Calculated properties

* Hf(CH3O)(CH3)* → Hf(CH3O)* + CH3* on the Si-terminated HfSi(210) surface (b < c < a): rev-vdW-DF2 length of the breaking Hf-C bond in the transition state 3.95 Å, imaginary frequency of the transition state (magnitude, rigid slab) 126 cm-1, net atomic Bader charges summed over the adsorbate in the transition state -0.28 e, ΔE_ZPE‡ for the forward reaction -0.01 eV